rev-vdW-DF2 gives tellurium disulfide (#166) an atomic volume of 24.9 Å³ per atom. r²SCAN gives AgNi2In (P63/mmc) an enthalpy of formation of 0.10 eV/atom. r²SCAN predicts that ordered Mg₃Al₀.₅In₀.₅ (#123) has an atomic volume of 21.4 Å³ per atom. DFT-LDA predicts that Y₃PS₂ (#71) has a softest optical mode frequency at q = 0 (negative if unstable) of 119.6 cm⁻¹.